We ran r²SCAN+rVV10 on P63/mmc Mo2GaC(0001) on Pm-3m SrTl(100), fit 2 and found that its work of separation is 2.94 J/m², its shortest distance across is 2.70 Å and its contact potential is 0.696 eV.

We ran r²SCAN+rVV10 on a film of orthorhombic GdAlO3(001) on orthorhombic CsS(101), lattice match 3 and found that its work of separation is 0.726 J/m², its shortest distance across is 2.79 Å and its interface dipole is 3.57 eV.

When P63/mmc Mg(0001) on Fm-3m YH2(111) is calculated with r²SCAN+rVV10, the work of separation is 1.03 J/m², the shortest distance across is 2.15 Å and the contact potential is 0.970 eV.

When a film of trigonal MgI2(0001) on orthorhombic KCuO2(110) is calculated with r²SCAN+rVV10, the work of separation is 0.172 J/m², the shortest distance across is 3.36 Å and the interface dipole is 0.360 eV.

When a film of perovskite YScO3(100) on cubic Ge(110), lattice match 2 is calculated with r²SCAN+rVV10, the work of separation is 1.37 J/m², the shortest distance across is 1.92 Å and the interface dipole is -1.42 eV.

When I4/mmm In(101) on Fm-3m YH2(110), fit 3 is calculated with r²SCAN+rVV10, the work of separation is 1.38 J/m², the shortest distance across is 3.18 Å and the contact potential is 2.25 eV.

When a film of tetragonal WSi2(001) on cubic TaC(100), lattice match 2 is calculated with r²SCAN+rVV10, the work of separation is 2.07 J/m², the shortest distance across is 2.06 Å and the contact potential is 1.05 eV.

We ran r²SCAN+rVV10 on a film of orthorhombic TiGe2(001) on cubic CaSe(100) (remark: this method failed a lab check: work of separation) and found that its work of separation is 0.882 J/m².